Computed values

Formula, Case, Method, Remark, Result
clean (101) facet of anatase-phase TiO2, "ordered monolayer of the sulfonic acid C12H26O3S (R-SO3H → RSO3* + H*, R = dodecyl, H* on a surface anion)", r2SCAN+rVV10 on rev-vdW-DF2 geometries, "not checked against measurements; a small difference, which magnifies errors", "reaction energy per added molecule (on going from 2.58 to 3.45 per nm², negative if favourable) -2.2 eV; reaction energy per added molecule (on going from 3.45 to 5.17 per nm², negative if favourable) -2.1 eV"
pristine α-Al2O3(0001), "ordered monolayer of the alcohol C10H5F17O (R-OH → RO* + H*, R = 1H,1H,2H,2H-perfluorodecyl, H* on a surface anion)", r2SCAN+rVV10 on rev-vdW-DF2 geometries, "not checked against measurements; a small difference, which magnifies errors; at one density or more, a surface atom has sunk, which raises the work function, and another form may be as low", "reaction energy per added molecule (on going from 2.04 to 2.56 per nm², negative if favourable) -1.8 eV"
clean Ru(0001) surface, "inhibitor layer of (dimethylamino)trimethylsilane (bound by SiMe3(NMe2) → SiC5H14N* + ½ H2), supercell area of 1.57 nm²", rev-vdW-DF2//r2SCAN+rVV10, r2SCAN+rVV10 missed its lab check on layers' densities and losses, reaction energy per added molecule (from 0 to 0.6 per nm²) -1.35 eV; reaction energy per added molecule (from 0.6 to 1.3 per nm²) -1.10 eV; reaction energy per added molecule (from 1.3 to 1.9 per nm²) -0.98 eV; reaction energy per added molecule (from 1.9 to 2.5 per nm²) 0.11 eV
bare Au(111) surface, "ordered monolayer of the thiol C8H18S (R-SH → RS* + ½ H2, R = octyl)", r2SCAN+rVV10 on rev-vdW-DF2 geometries, "not checked against measurements; without the metal adatoms that real thiolates bind; without the herringbone reconstruction; a small difference, which magnifies errors", "reaction energy per added molecule (on going from 3.92 to 4.58 per nm², negative if favourable) -1.3 eV; reaction energy per added molecule (on going from 4.58 to 5.49 per nm², negative if favourable) -0.4 eV"
bare Cu(111) surface, "ordered monolayer of the carboxylic acid C3H6O2 (R-COOH → RCOO* + ½ H2, R = ethyl)", optB88-vdW on rev-vdW-DF2 geometries, "not checked against measurements; a small difference, which magnifies errors", "reaction energy per added molecule (on going from 3.64 to 4.55 per nm², negative if favourable) -1.3 eV; reaction energy per added molecule (on going from 4.55 to 5.21 per nm², negative if favourable) -0.5 eV"
bare C54-TiSi2(001), "inhibitor layer of aniline (bound by aniline → C6H6N* + H*), 1.57 nm² cell", optB88-vdW//r2SCAN+rVV10, r2SCAN+rVV10 missed its lab check on layers' densities and losses; its electronic state is in doubt; the full layer is bonded otherwise than a lone molecule; the slab has a lower form, reaction energy per added molecule (from 4.5 to 5.1 per nm²) -0.71 eV
bare TiN(100), "inhibitor layer of acetic acid (bound by AcOH → C2H3O2* + ½ H2), 1.78 nm² cell", r2SCAN+rVV10, this method missed its lab check on layers' densities and losses, reaction energy per added molecule (from 3.9 to 4.5 per nm²) -2.52 eV; reaction energy per added molecule (from 4.5 to 5 per nm²) -2.56 eV; reaction energy per added molecule (from 5 to 5.6 per nm²) -2.50 eV; reaction energy per added molecule (from 5.6 to 6.2 per nm²) 0.42 eV
clean W(110) surface, "inhibitor layer of isopropanol (bound by iPrOH → C3H7O* + ½ H2), supercell area of 1.48 nm²", r2SCAN+rVV10, this method missed its lab check on layers' densities and losses, reaction energy per added molecule (from 0 to 0.7 per nm²) -1.94 eV; reaction energy per added molecule (from 0.7 to 1.3 per nm²) -1.96 eV; reaction energy per added molecule (from 1.3 to 2 per nm²) -1.94 eV; reaction energy per added molecule (from 2 to 2.7 per nm²) -1.83 eV; reaction energy per added molecule (from 2.7 to 3.4 per nm²) -1.50 eV; reaction energy per added molecule (from 3.4 to 4 per nm²) -1.09 eV
bare monoclinic ZrO2(-111) substrate, "ordered monolayer of the amine C12H27N (R-NH2 → RNH2*, R = dodecyl)", optB88-vdW on rev-vdW-DF2 geometries, "not checked against measurements; a small difference, which magnifies errors", "reaction energy per added molecule (on going from 2.25 to 4.51 per nm², negative if favourable) -2.0 eV"
"methylated amorphous SiO2 (a model of SiOCH), with 2.8 Si-CH3 and 1.4 OH per nm²", "inhibitor layer of hexafluoroacetylacetone (enol) (bound by Hhfac + OH* → C5HO2F6* + H2O), 1.45 nm² cell", r2SCAN+rVV10, this method missed its lab check on layers' densities and losses; another form might fill its gaps; one patch of a glass that a learned potential made; the slab may have a lower form; this layer may not form, reaction energy per added molecule (from 0 to 0.7 per nm²) 0.10 eV; reaction energy per added molecule (from 0.7 to 1.4 per nm²) 0.98 eV
"hydroxylated rutile SnO2(110), with 4.7 terminal OH and 4.7 bridging OH per nm²", "inhibitor layer of butanethiol (bound by BuSH + OH* → C4H9S* + H2O), supercell area of 1.29 nm²", optB88-vdW//r2SCAN+rVV10, r2SCAN+rVV10 missed its lab check on layers' densities and losses; this layer may not form, reaction energy per added molecule (from 0 to 0.8 per nm²) -0.37 eV; reaction energy per added molecule (from 0.8 to 1.6 per nm²) -0.45 eV; reaction energy per added molecule (from 1.6 to 2.3 per nm²) -0.32 eV; reaction energy per added molecule (from 2.3 to 3.1 per nm²) -0.28 eV; reaction energy per added molecule (from 3.1 to 3.9 per nm²) 0.39 eV
bare wurtzite ZnO(10-10), "ordered monolayer of the phosphonic acid C8H19O3P (R-PO(OH)2 → RPO3H* + H*, R = octyl, H* on a surface anion)", optB88-vdW on rev-vdW-DF2 geometries, "not checked against measurements; a small difference, which magnifies errors; at one density or more, protons moved, so the layer isn't quite the equation's product", "reaction energy per added molecule (on going from 2.39 to 2.98 per nm², negative if favourable) -4.4 eV"
"amorphous Si2N2O with 1.7 NH2, 3.4 OH and 3.4 NH per nm²", "inhibitor layer of butanethiol (bound by BuSH + NH2* → C4H9S* + NH3), 1.18 nm² cell", rev-vdW-DF2//r2SCAN+rVV10, r2SCAN+rVV10 missed its lab check on layers' densities and losses; another form might fill its gaps; one patch of a glass that a learned potential made; the slab has a lower form; this layer may not form, reaction energy per added molecule (from 0.8 to 1.7 per nm²) -0.15 eV
bare monoclinic HfO2(-111) substrate, "ordered monolayer of the sulfonic acid C10H5F17O3S (R-SO3H → RSO3* + H*, R = 1H,1H,2H,2H-perfluorodecyl, H* on a surface anion)", BEEF-vdW on rev-vdW-DF2 geometries, "not checked against measurements; a small difference, which magnifies errors", "reaction energy per added molecule (on going from 2.29 to 3.44 per nm², negative if favourable) -2.6 eV"
Cl-passivated Si(100)-2×1 with each dimer atom bonded to one Cl, "inhibitor layer of butanethiol (bound by BuSH + Cl* → C4H9S* + HCl), supercell area of 1.18 nm²", ωB97M-V//r2SCAN+rVV10, r2SCAN+rVV10 missed its lab check on layers' densities and losses; the full layer is unfavourable at 200 °C and 100 Pa; this layer may not form, reaction energy per added molecule (from 5.9 to 6.8 per nm²) 0.04 eV
amorphous Si3N4 with surface densities of 4.3 NH2 and 4.3 NH per nm², "inhibitor layer of butylamine (bound by BuNH2 → C4H11N*), supercell area of 1.16 nm²", optB88-vdW//r2SCAN+rVV10, r2SCAN+rVV10 missed its lab check on layers' densities and losses; one patch of a glass that a learned potential made; sensitive to the site; the slab has a lower form, reaction energy per added molecule (from 0 to 0.9 per nm²) -1.09 eV